Calculated properties

| crystal | space group | theory | E<sub>form</sub> [eV atom⁻¹] |
|---|---|---|---|
| CaZn<sub>2</sub>Ga<sub>2</sub>N<sub>4</sub> | Cm | DFT-PBEsol | -0.43 |